Calculated properties

rev-vdW-DF2 gives the band of the antisymmetric Si-O stretch of O bonded to two Si (one mode per cell) at the reacting site before the step O-SiMe3* + InMe3 → O-InMe2* + SiMe4 (earlier: SiMe3(NMe2) binds at O-H and loses NMe2 as HNMe2) on low-cristobalite SiO2(101) (single-silanol coverage: 4.9 nm⁻²) (1.6 nm² cell) (remark: not checked against measurements) an IIR per cell (E ⊥ surface) of 310 km/mol.
rev-vdW-DF2 gives an ordered monolayer of the alcohol C8H18O (R-OH → RO* + H*, R = octyl, H* on a surface anion) on unfunctionalized GaN(10-10) (3.04 molecules per nm², 1 per cell) a gauche defect count of the molecular tails of 0 per cell, an average number of bonds to the surface of 1 per molecule and an adsorbate oxygen to surface gallium bond length of 1.84 angstrom.
HSE06 on r2SCAN geometries predicts that an O atom (bonded to 2 In and 2 Zn at 1.89 to 2.32 Å) in amorphous In-Zn-O with In:Zn = 2:1 (defect-free, quenched sample 7) (remark: such values missed their lab check; a learned potential made the glass) has a NQCC C_Q for ¹⁷O of 2.79 MHz.
PBE0-D3(BJ)//ωB97X-D3(BJ) predicts that the gas-phase dissociation Pt(MeCp)Me2(NH2) → Pt(MeCp)Me2 + NH2 (remark: not checked against measurements) has a 0 K bond dissociation energy of 2.07 eV.
harmonic transition-state theory on r2SCAN+rVV10//rev-vdW-DF2 predicts that the reaction Ir(MeCp)(chd)* → Ir(cyclo[CH2CHCHCHCHCH])(MeCp)* + H* on Ir(211) precovered with 7.7 NH per nm² (1.82 nm² cell, chd: 1,3-cyclohexadiene) (remark: the same calculation in rev-vdW-DF2 missed its lab check on clean surfaces' barriers; the barrier may be far too high, as the path may not begin at the reactant's lowest pose; the barrier may be too low, as DFT didn't follow the whole path; DFT didn't follow the whole path; may be too fast, as any rise to the separated fragments isn't counted) has a log10 γ (reaction probability per gas-phase collision with the surface, no blocking by the layer, 300 °C) of -0.5.
optB88-vdW//rev-vdW-DF2 gives H* on Rh(211) at an acac* precoverage of 2.2 nm⁻² (1.78 nm² cell, acac: acetylacetonate) (remark: the same calculation in rev-vdW-DF2 missed its lab check on clean surfaces; the clean surface's cell may differ in width) an adsorption energy relative to that on the clean surface (positive = destabilized) of 0.16 eV.
r2SCAN meta-GGA predicts that B on the As site (BAs) in zinc-blende GaAs (charge -2, Td symmetry, atom: the defect's B, with 4 Ga as neighbours) has an Einstein wavenumber ν̃_E in the stiffest direction with the remaining atoms held fixed of 567 cm⁻¹, a second-highest vibrational wavenumber from the single-atom partial Hessian (all other atoms frozen) of 567 cm⁻¹ and a ν̃_E (softest axis, all other atoms fixed) of 567 cm⁻¹.
transition-state theory on r2SCAN+rVV10 gives one N2 molecule in amorphous-phase Nb2O5 (at one cell's bottleneck, in a ring of 7 Nb and 7 O atoms, centred 2 Å from the nearest atom of the undisturbed glass, closest contact N to O 2.38 Å) (remark: not checked against measurements; a learned potential made the glass; bonds of the glass change; a lower path may be missing; uncertain by an order of magnitude or more; a real film may be far more permeable) a decadic logarithm of the gas permeability coefficient in mol·m⁻¹·s⁻¹·Pa⁻¹ for that cell at infinite dilution and 25 °C of -52.5, a decadic logarithm of the gas permeability coefficient in mol·m⁻¹·s⁻¹·Pa⁻¹ for that cell at infinite dilution and 200 °C of -38.8 and a decadic logarithm of the gas permeability coefficient in mol·m⁻¹·s⁻¹·Pa⁻¹ for that cell at infinite dilution and 400 °C of -31.8.
PBEsol on HSE06 geometries gives the Si–Hf complex (SiZr–HfZr) in monoclinic ZrO2 (charge -1, spin 1/2, about C1 symmetry, nucleus: O with 1 Si at 1.69 Å and 2 Zr at 2.15 Å, 1.69 Å from the atom with the most spin) a ¹⁷O hyperfine coupling (Axx + Ayy + Azz)/3 of -27.7 MHz, an anisotropic ¹⁷O hyperfine coupling constant b (A∥ = a + 2b) of -7.59 MHz, a ¹⁷O quadrupolar coupling constant CQ of 2.13 MHz and an atomic spin population (Voronoi partitioning) of 0.047 electrons.
optB88-vdW//rev-vdW-DF2 predicts that Ni(CO)4 adsorbed on Ni-terminated δ-Ni2Si(100) (axes b < a < c) precovered with 13.4 Si per nm² (1.05 nm² cell) (remark: the same calculation in rev-vdW-DF2 missed its lab check on clean surfaces; the surface itself rearranges) has an adsorbate binding energy (negative = attractive) of -1.13 eV.
r2SCAN meta-GGA predicts that V segregant at the Ta-terminated Cu(111)/WC-type TaN(0001) coincidence interface (one solute atom per 0.66 nm², matched at 4:3 surface cells, rotated by 30°, TaN strained by -0.6% and -0.6%) (remark: not checked against measurements; an idealized interface, with no sites tried inside the TaN; the host has moments that may be an artifact; the conductor would break within itself first) has a solute free-surface segregation energy, TaN fracture surface vs bulk Cu substitutional site (negative if favourable) of -0.62 eV.
HSE06 on r2SCAN geometries predicts that 4H-SiC:Zn (P63mc, [Zn] = 1.3×10²¹ cm⁻³, 2.78% of Si sites) (periodic array of neutral dopants, site beside 4 C (hexagonal), at the undoped r2SCAN lattice, site symmetry 3m, no spin-orbit coupling) (remark: not checked against measurements; another form is close in energy, and other methods may prefer it) has a doping-induced shift ΔE of the lowest sublevel of the split CB edge for minority-spin electrons of 0.074 eV, a minority-spin CB edge spectral weight in the lowest split component of 72 %, a shift of the second-lowest minority-spin CBM-derived level upon doping of 0.322 eV and a spectral weight of the next-to-lowest minority-spin level formed by the splitting of the bottom of the conduction band of 24 %.
HSE06-D3(BJ)//r2SCAN+rVV10 gives the etch step (*Ge)2(*GeBr)GeBr + F(g) → (*Ge)2GeBrF + *GeBr• (F• breaking the Ge-Ge dimer bond) on Ge(100)-(2×1), with one Br on each dimer atom (1.28 nm² cell) (remark: this method missed its lab check on barriers; a barrierless path may exist; any barrier to the etchant's arrival is left out; its electronic state is in doubt; semilocal DFT tends to lower or remove radicals' barriers; the saddle covers only a later part of the step; the saddle covers only part of the step) an Ea,rev of 0.26 eV.
PBEsol on HSE06 geometries predicts that Mg on Si's site next to Mg on Si's site in 4H-SiC in P63mc (4H polytype, charge 0, spin 2, on the hexagonal site of Si and the quasi-cubic site of Si, about C1 symmetry, nucleus: Mg with 4 C at 2.06 to 2.13 Å, part of the defect, 2.06 Å from the atom with the most spin) (remark: a state with opposed spins is lower; the ground state is unsure) has a magnesium-25 quadrupole coupling constant eQV_zz/h of -3.48 MHz and an atomic spin population (Voronoi partitioning) of 0.112 electrons.
HSE06-D3(BJ)//r2SCAN+rVV10 with a ωB97M-V cluster correction gives the etch step (*Si)(*SiH)2Si• + Br2(g) → (*Si)(*SiH)2SiBr + Br(g) (the dangling bond taking Br from Br2) on Si(110) with a monolayer of H (one on each outermost Si atom) (1.25 nm² cell) (remark: r2SCAN+rVV10 missed its lab check on barriers; no saddle was found; semilocal DFT tends to lower or remove radicals' barriers) an overall energy barrier (largest increase from any state to a subsequent one, including desorption) of 0.32 eV.
PBEsol on r2SCAN geometries gives Ca diffusing by the vacancy mechanism in cubic RhAl in Pm-3m (on Al's site, paired with a vacancy of Al, rich limits set by the pure elements or spontaneous vacancies, ignoring other compounds) (remark: the same calculation in r2SCAN missed its lab check; an upper bound; diffusion in real samples may be far faster) a Rh-rich activation energy for diffusion via equilibrium vacancies of 2.09 eV and an Al-rich activation energy for diffusion via equilibrium vacancies of 4.03 eV.
r2SCAN+rVV10 gives the ligand transfer F* + B(CH3)3 → CH3* + BF(CH3)2, which hands CH3 to a top Hf atom (originally bonded to 5 F and 1 O) on amorphous HfO2 with 6.7×10¹⁴ F atoms/cm² (1.19 nm² cell) (remark: this method missed its lab check on barriers; a lower path may exist; one patch of a glass that a learned potential made; the surface is metastable, as it has a lower form) an intrinsic activation energy (relative to the adsorbed reactant) of 1.01 eV, a transition-state energy vs. reactants at infinite separation of 0.31 eV, a reverse barrier height referenced to the adsorbed products of 0.12 eV and an overall barrier including desorption (largest rise from any state to a later one) of 1.40 eV.
RPBE gives diffusion of Co-site vanadium via Co vacancies in hcp Co (path: the lowest for long-range travel) (remark: a rival form or path lies close; this method missed its lab check) a minimum eigenvalue of ΔPij = Pij(saddle) − ⟨Pij(ground state)⟩, averaged over orientations, P being the elastic dipole tensor (positive for expansion) of -1.5 eV, a ΔP2 (ΔP1 ≤ ΔP2 ≤ ΔP3), principal values of the saddle-point elastic dipole minus the orientation-averaged ground-state dipole, positive = expansive of 2.9 eV and a largest eigenvalue of ΔPij = Pij(saddle) − ⟨Pij(ground state)⟩ averaged over orientations (positive for lattice expansion) of 6.1 eV.
HSE06 hybrid DFT gives interstitial H near the interface of SiO2 on relaxed Si0.25Ge0.75(001) (5.7 Å into the amorphous SiO2 from interface 2, bonded to 1 O at charge +1, bonded to 1 Si at charge -1) (remark: one site in one model) a net magnetic moment (spin only) in charge state +1 of 0.00 Bohr magnetons, a d(H–O), shortest bond of the H atom, q = +1 of 0.993 angstrom and an IAO charge of the H atom, charge state +1 of 0.42 e.
r2SCAN molecular dynamics predicts that one impact of a neutral 15 eV Ar atom on bare Si0.5Ge0.5(100), with buckled dimers (p(2×2)) (incident along the normal, aimed at a point 0.1 Å from the middle of the widest gap between the top atoms, on a line that passes 0.51 Å from Ge 2.9 Å below the top and 1.52 Å from Ge 4.3 Å below the top, slab at 0 K, depths below the host's highest atom, negative above it) (remark: one trajectory, not a mean) has a kinetic energy of the substrate at t = 1.3 fs of 0.00 eV, a kinetic energy of the substrate at t = 8.9 fs of 0.00 eV, a kinetic energy of the substrate at t = 16.6 fs of 0.00 eV, a kinetic energy of the substrate at t = 24.4 fs of 0.01 eV, a kinetic energy of the substrate at t = 32.7 fs of 0.11 eV and a kinetic energy of the substrate at t = 45.8 fs of 1.71 eV.
transition-state theory on rev-vdW-DF2 on r2SCAN+rVV10 geometries gives atomic hydrogen (one atom) on a freestanding monolayer h-BN nanosheet with a single N-site vacancy (the relaxed defect's two sides differ, and one is called the upper) (remark: not checked against measurements; only between two bound sites, not for getting free; leaving the opening costs more; rough, by a factor of ten or more; no tunnelling) a log10 of the escape rate through the sheet in s⁻¹ from where it lands coming from above, T = 25 °C of -19.4 and a log10 of the escape rate through the sheet in s⁻¹ from where it lands coming from above, T = 400 °C of -1.2.
r2SCAN meta-GGA gives Ca on Y's site next to interstitial H in cubic Y2O3 in Ia-3 (charge 0, C1 symmetry, local vibrational mode: the highest of 3, mainly a stretch of O-H) a harmonic wavenumber of 3427 cm⁻¹, a harmonic vibrational frequency of the deuterated defect (H → D) of 2495 cm⁻¹ and a harmonic vibrational frequency with ¹⁸O substituted for ¹⁶O at an O site 0.98 Å from the defect H atom of 3416 cm⁻¹.
r2SCAN on HSE06 geometries predicts that the N–N complex (NO–NO) in monoclinic InGaZnO4 in P2/m (Ga and Zn ordered in rows, charge +2, spin 1, on the O site with 2 Ga and 2 Zn at a mean 1.99 Å and the O site with 3 In and 1 Zn at a mean 2.12 Å, about C1 symmetry, nucleus: N with 1 N at 1.29 Å, 1 Zn at 2.01 Å and 1 In at 2.22 Å, part of the defect and with the most spin) (remark: the ground state is unsure) has a ¹⁴N quadrupole coupling constant e²qQ/h of 0.94 MHz and an atomic spin population (Voronoi partitioning) of 0.943 electrons.
r2SCAN meta-GGA gives the Zr–F complex (ZrAl–FO) in alpha-Al2O3 in R-3c (charge -2, atom: Al with 1 F at 1.81 Å and 5 O at 1.97 to 2.10 Å, 1.8 Å from the defect) an Al Bader charge q (ground state) of 2.04 e and an Al Bader charge variation ΔQ with respect to the perfect lattice of -0.47 e.
r2SCAN+rVV10 gives a C atom (in C4F3; bonded to F and 2 C) of reacted hexafluorobutadiene (split into 3 × F (on Al) and C4F3 (on Al and N)) on bare AlN(10-10) (coverage 1.08 per nm²) (remark: other products may be lower) an interatomic distance between bonded C and F atoms of 1.33 angstrom, a min. C-C bond distance of 1.36 angstrom, a longest C–C bond length of 1.45 angstrom and a height relative to the topmost heavy atom of the surface before adsorption of 2.3 angstrom.
HSE06 on r2SCAN geometries gives an O atom (bonded to 2 Ga and 1 Zn; 2.67 Å from the defect) at an O vacancy holding one H (charge +1; as H on metal; the missing O was bonded to 3 Ga; nearest metals Ga at 1.6 Å, Ga at 1.9 Å, Ga at 2.3 Å, Ga at 3.2 Å and Ga at 3.6 Å) in amorphous Ga-Zn oxide (Ga:Zn = 5:1) (remark: such values missed their lab check; a learned potential made the glass; includes a lasting rearrangement of the glass) a NQCC C_Q for ¹⁷O of 5.44 MHz.
HSE06 hybrid DFT predicts that a vacancy of In beside an adatom of H in free-standing monolayer InSe (remark: such sites, shapes and spins missed their lab check) has a z(H) − z(outer atomic plane), charge state q = -2 of 0.99 angstrom and a Bader net charge on hydrogen in charge state -2 of -0.08 e.
ωB97X-D3(BJ) gives the gas-phase Al(CH3)2Cl + TiCl4 ligand-exchange product complex before dissociation into Al(CH3)Cl2 and Ti(CH3)Cl3 (singlet) a molar entropy at 298 K and 1 bar referenced to the isolated reactants of -165.7 J/(mol K), a r(Al–Cl) for the extra bond linking the two reactants of 2.26 angstrom, a bond order (Mayer) of the additional Al···Cl bonding interaction between the reactants of 0.66 and a Hirshfeld fragment charge (first reactant) of 0.01 e.
r2SCAN meta-GGA predicts that an As atom with a dangling bond and two back bonds to Ga near the boundary between Al2O3 and As-terminated (001) GaAs (0.7 Å into the GaAs from interface 1, the upper As-terminated (001) face of GaAs against Al2O3, total charge 0, reaction: among the atoms of As-H + HF, a step that breaks As-H and F-H and forms As-As and H-H) (remark: one path at one site in one model; the start was held apart, and is no minimum; not checked against measurements) has a ΔEIS relative to a lone neutral passivated DB and HF gas of -0.30 eV.
binary-encounter-Bethe (BEB) theory on G0W0 levels//ωB97X-D3(BJ) gives gaseous Rh(NMe2)3 (name: tris(dimethylamido)rhodium) (remark: not checked against measurements) a total EI cross section (50 eV) of 33.6 Å², a total EI cross section (70 eV) of 35.2 Å², a total EI cross section (100 eV) of 34.1 Å², a total EI cross section (200 eV) of 27.0 Å², a total EI cross section (500 eV) of 15.9 Å² and a total EI cross section (1000 eV) of 9.61 Å².
LAK on r2SCAN geometries gives an H atom (neighbours In at 2.02 Å (which has 5 O), In at 2.11 Å (4 O); nearest O at 2.67 and 2.74 Å) at an O vacancy holding one H (charge -1; as H on metal; the missing O was bonded to 4 In; nearest metals In at 2.2 Å, In at 2.3 Å, In at 2.5 Å, In at 2.6 Å and Ga at 3.5 Å) in amorphous InGaZnO_x (In/Ga/Zn molar ratio 3/1/1) (remark: such values missed their lab check, which had only other elements; a learned potential made the glass; it may ionize in a larger cell; metals trap two of the electrons, and in HSE06 such forms are almost never as stable as charge +1) a ²H QCC (C_Q) of -0.022 MHz and a ηQ of 0.81.
r2SCAN ΔSCF gives an O atom (neighbours Ga at 1.91 Å (which has 4 O), Zn at 2.02 Å (4 O), Zn at 2.07 Å (4 O), In at 2.21 Å (6 O)) in amorphous InGaZnO_x (In/Ga/Zn molar ratio 2/1/3) (defect-free, quenched sample 3) (remark: not checked against measurements; a learned potential made the glass) an EB(O 1s) − ⟨EB(O 1s, defect-free film)⟩ of 0.17 eV.